First-principles data

At the HSE12s level, a 2D sheet of CrSeI (P2₁/m) (1 layer thick) shows a hole effective mass (harmonic mean over directions) of 0.519 m_0 and a largest local spin magnetic moment μ_spin of 3.264 Bohr magnetons.

According to HISS, a sheet of MoO2Cl2 (Cc) (1 layer) (remark: doubtful) has a hole effective mass (harmonic mean over directions) of 1.879 m_0.

According to PBEsol+D3, Ba₂CaAlGaP₄ (Cm) (remark: doubtful: the gap is so narrow that the bands may be inverted) has a hole effective mass (harmonic mean over directions) of 0.343 m_0.

At the hybrid DFT (HSE06) level, Be2Mg4TeSe2S3 (Cm) shows a hole effective mass (harmonic mean over directions) of 0.512 m_0 and a mixing energy relative to BeMg₂Te₂Se and BeMg₂SeS₂ in the Cm structure of 58.48 meV/atom.

According to r²SCAN+D3(BJ), In₂AlTe₃ (C2/m) has a hole effective mass (harmonic mean over directions) of 0.557 m_0.

At the r²SCAN+D4 level, SrMg3C8 (Cm) (remark: doubtful) shows a hole effective mass (harmonic mean over directions) of 4.870 m_0.

According to DFT (r2SCAN), Fr2NbSeBr5 (I4mm) (remark: doubtful) has a hole effective mass (harmonic mean over directions) of 1.822 m_0.

According to MVS, a sheet of NaTaOCl4 (C2/m) (1 layer) (remark: doubtful) has a hole effective mass (harmonic mean over directions) of 2.505 m_0.

According to hybrid DFT (HSE06), NaLa₂TlSeS₃ (Pm) has a hole effective mass (harmonic mean over directions) of 0.356 m_0 and a mixing energy relative to NaLa₂TlSe₄ and NaLa₂TlS₄ in the P2/m structure of 4.024 meV/atom.

At the MS2 level, FrCsTeCl₆ (F4̄3m) shows a hole effective mass (harmonic mean over directions) of 2.559 m_0 and a mixing energy relative to Fr₂TeCl₆ and Cs₂TeCl₆ in the Fm3̄m structure of 0.243 meV/atom.

According to DFT (r2SCAN), YCuOSe (P4/nmm) has a hole effective mass (harmonic mean over directions) of 0.662 m_0.

At the r²SCAN+D4 level, BaSr₂O₃ (Immm) (remark: doubtful) shows a hole effective mass (harmonic mean over directions) of 0.950 m_0.

At the rev-vdW-DF2 level, BiAsSe₂Te (C2/m) shows a hole effective mass (harmonic mean over directions) of 0.230 m_0.

According to DFT-PBEsol, Mg₂Zn₃S₂O₃ (P1) has a hole effective mass (harmonic mean over directions) of 0.634 m_0, a G_VRH of 32.51 GPa, a modulus of elasticity (Hill average) of 88.10 GPa, a maximum phonon frequency at Γ (simulation cell) of 529.9 cm-1, a mixing energy relative to Mg₂Zn₃O₅ and Mg₂Zn₃S₅ in the C2 structure of 49.61 meV/atom and a νH of 0.355.

At the r²SCAN+D3(BJ) level, Ga₂AlTe₃ (C2/m) shows a hole effective mass (harmonic mean over directions) of 0.579 m_0.

At the DFT (r2SCAN) level, Ca₈As₄BrClI₂ (P2/m) shows a hole effective mass (harmonic mean over directions) of 0.653 m_0 and a mixing energy relative to Ca₄As₂BrI and Ca₄As₂ClI in the R3̄m structure of 1.314 meV/atom.